Calculated properties

According to DFT (PBEsol), a Taᵢ-V_{Co} pair in cubic CoSi₂ (space group Fm3̄m, cubic) (in a hole beside the vacant site) (remark: not checked against measurements; probably only metastable against splitting into two defects) has a formation energy relative to that of off-center Ta on Co's site of -0.47 eV, a ΔEf relative to the most stable Ta site (Co-rich limit set by E_f = 0 for a native defect) of 1.46 eV, a ΔEf relative to the most stable Ta site (Si-rich limit set by E_f = 0 for a native defect) of 0.61 eV and a ΔEf relative to the most stable Ta site (midpoint chemical potentials) of 1.04 eV.